When the reaction HF* + O* → OH* + F* on Al/Cu-terminated η2-CuAl(001) (axes b < c < a) is calculated with r2SCAN+rVV10//rev-vdW-DF2 (remark: the same calculation in rev-vdW-DF2 missed its lab check), the activation barrier from the separately adsorbed reactants is 0.05 eV.
When a Si atom (bonded to 1 H at 1.46 Å, 2 O at 1.63 to 1.64 Å and 1 C at 1.88 Å; 1.7 Å from the defect's centre; 0.7 Å into the amorphous SiO2 from the interface) at an O vacancy (charge +2; 1.7 Å into the amorphous SiO2 from the interface) in a stack of SiO2 on 4H-SiC(11-20) is calculated with PBEsol ΔSCF on HSE06 geometries (remark: atoms' shifts narrowly missed their lab check; one small model of the interface; a bond of the stack has broken; a final state kept from drawing electrons into an empty level; the frozen core made Si's shifts 12% too large in test molecules; includes this model's interface dipole), the core-level Si 2p binding-energy shift (relative to the mean line inside the 4H-SiC without the defect) is 2.03 eV, the initial-state part of the Si 2p shift (relative to the mean line inside the 4H-SiC without the defect) is 1.33 eV and the final-state (screening) part of the Si 2p shift (relative to the mean line inside the 4H-SiC without the defect) is 0.70 eV.